Task: estimate the PBE+D3 result for a substitutional carbon impurity at the nitrogen site (CN) in rhombohedral In2NP (space group R3m) (1 in 7) (remark: doubtful: it includes the strain energy of another functional's geometry).
Answer: energy of substitution 1.79 eV

Task: estimate the vdW-DF result for Se substituting for P (4-fold site) in InBP2 (space group R3m) (1 in 14) (remark: doubtful: it includes the strain energy of another functional's geometry).
Answer: energy of substitution 0.59 eV

Task: estimate the RPBE result for a substitutional boron impurity at the carbon site (BC) (next to 1 Nb and 3 Si) in trigonal C3NbSi2 (space group P3m1) (1 in 12) (remark: doubtful: it includes the strain energy of another functional's geometry).
Answer: energy of substitution 0.91 eV

Q: What does GGA-PBEsol give for Ge substituting for Ga (site 3 of 3) in Ga3AlAs2P2 (space group P1) (1 in 12)?
A: The energy of substitution is 1.51 eV.

Q: What does GGA-PBEsol give for a substitutional aluminum impurity at the arsenic site (AlAs) in trigonal As2Mn2Sr (space group P-3m1) (1 in 12) (remark: not the ground state)?
A: The energy of substitution is 2.44 eV.

Q: What does PET-OMat-S (machine-learned potential) give for Zr substituting for Ta (6-fold site) in Ta2NbN3 (space group P-62c) (1 in 12)?
A: The energy of substitution is -1.04 eV.

Q: What does PBE+D3(BJ) give for a substitutional chlorine impurity at the selenium site (ClSe) (site 6 of 7) in triclinic ordered TaWSe3.5Te0.5 (space group P1) (1 in 14)?
A: The energy of substitution is -0.49 eV.

Q: What does SevenNet-0 (machine-learned potential) give for a substitutional oxygen impurity at the nitrogen site (ON) in w-boron nitride (1 in 18)?
A: The energy of substitution is -1.23 eV.

Task: estimate the GGA-PBEsol result for iron at a substitutional site (FeAl) in tetragonal aluminium (space group I4/mmm) (1 in 36).
Answer: energy of substitution -0.32 eV

Task: estimate the GGA-PBE result for a substitutional indium impurity at the titanium site (InTi) in orthorhombic N2ScTi (space group Pmmn) (1 in 8).
Answer: energy of substitution 5.19 eV

Q: What does GGA-PBEsol give for a substitutional lead impurity at the niobium site (PbNb) in trigonal MoNbW (space group P3m1) (1 in 9)?
A: The energy of substitution is 2.74 eV.

Q: What does r2SCAN+rVV10 give for Sb substituting for Te (site 1 of 2) in W2SSeTe2 (space group P3m1) (1 in 8)?
A: The energy of substitution is 1.02 eV.

Task: estimate the vdW-DF-cx result for a substitutional tin impurity at the germanium site (SnGe) (site 2 of 2) in trigonal C3Ge2Pb (space group P3m1) (1 in 8) (remark: doubtful: it includes the strain energy of another functional's geometry).
Answer: energy of substitution 0.38 eV

Q: What does GGA-PBEsol give for a substitutional lead impurity at the indium site (PbIn) (next to 3 As and 1 P) in trigonal ordered In0.5Ga0.5P0.5As0.5 (space group P3m1) (1 in 8) (remark: doubtful)?
A: The energy of substitution is 1.22 eV.

Q: What does GGA-PBE give for Te substituting for P in BaCa2PAs (space group P4mm) (1 in 6) (remark: doubtful)?
A: The energy of substitution is 0.29 eV.

Task: estimate the GGA-PBE result for a substitutional arsenic impurity at the silicon site (AsSi) in tetragonal ditantalum silicide (space group I4/mcm) (1 in 8) (remark: doubtful: it includes the strain energy of another functional's geometry).
Answer: energy of substitution 0.95 eV